Simulation summary

We ran r2SCAN on In2Ni6N (No. 225) and found that its computed energy gap is 0.00 eV.
When Mn substituting for Ru (Mn_Ru) (site 2 of 2) in Al5Ni2Ru3 (No. 10) (doped with 16.7% manganese) is calculated with LDA, the electronic density of states near the Fermi level (within about 0.4 eV) is 0.418 states/eV per atom, the near-EF spin polarization is -28.80 %, the total spin moment per cell is 2.401 Bohr magnetons and the maximum local spin moment is 2.171 Bohr magnetons.
When Sn substituting for Al (Sn_Al) (site 3 of 3) in Al3In3P5Sb (No. 6) (1 of 6 replaced) is calculated with LDA (remark: doubtful: it includes the strain energy of another functional's geometry), the substitutional energy is 1.72 eV.
When the (110) facet of GaFeV (No. 107) (slab thickness = 10.0 Å) is calculated with r2SCAN, the electronic density of states near the Fermi level (within about 0.2 eV) is 0.857 states/eV per atom.
We ran r2SCAN on Ge substituting for Al (Ge_Al) in Al2MoW5 (No. 115) (1 of 8 replaced) and found that its electronic density of states near the Fermi level (within about 0.4 eV) is 0.398 states/eV per atom.
When the (110) facet of InPdPtCa (No. 216) (slab thickness = 9.4 Å) is calculated with rev-vdW-DF2 (remark: doubtful: it includes the strain energy of another functional's geometry), the E_surf is 0.83 J/m^2.
When the (101) facet of SnAu2Sr3 (No. 123) (slab thickness = 14.4 Å) is calculated with r2SCAN, the E_surf is 0.78 J/m^2.
We ran r2SCAN on the (001) surface of Sr2TcO4 (I4/mmm) (12.8 Å film) and found that its electronic density of states near the Fermi level (within about 0.2 eV) is 0.321 states/eV per atom.